DFT results

Task: estimate the RPBE//rev-vdW-DF2 result for the decomposition of CH3CH2I* to C2H5* + I* on the (110) surface of molybdenum precovered with ethylbenzene at 1.7 molecules per square nanometer (1.75 nm² cell, PhEt: ethylbenzene) (remark: a structure isn't fully relaxed; the search may have missed a lower arrangement of the layer; the clean surface's cell may differ in width).
Answer: coverage-induced shift of the transition-state energy from its clean-surface value, both relative to the gas phase 0.50 eV

Q: What does HSE06 on r²SCAN geometries give for an In atom (bonded to 6 O at 2.07 to 2.45 Å) in amorphous InGaO_x (In/Ga = 1/1) (defect-free, quenched sample 7) (remark: such values missed their lab check, which had only other elements; a learned potential made the glass)?
A: The ¹¹⁵In C_Q is 218 MHz.

Task: estimate the PBE0-D3(BJ)/SMD//B3LYP-D4 result for the aqueous cleavage of the Si-H bond of SiH2(NH2)-H (a cluster model of hydrogen-rich nitride or polysilazane) by water (3 further explicit waters, in pure water, associative path) (remark: this method missed its lab check; the change with temperature is unreliable; probably overstates the barrier, as another protonated group would leave first).
Answer: common logarithm of the transition-state theory (TST) rate per bond per second in pure water at 80 °C -0.8 and common logarithm of the transition-state theory (TST) rate per bond per second in pure water at 160 °C 1.1

Q: What does transition-state theory on r²SCAN+rVV10 give for the reaction O-ZrCl3* + H2O → O-ZrCl2(OH)* + HCl (co-reactant's ligand exchange; following O-H* + ZrCl4 → O-ZrCl3* + HCl; the grafted Zr is bonded to one O and two OH of the surface) on hydroxylated α-Al2O3(0001) surface with 15.3 nm⁻² of bridging OH (1.37 nm² cell) (remark: this method missed its lab check on barriers; the products lie above the transition state)?
A: The log10 of the first-order rate constant in s⁻¹ for barrier crossing from the adsorbed state at 300 °C is 7.6 and the log10 of the first-order rate constant in s⁻¹ for barrier crossing from the adsorbed state at 400 °C is 8.5.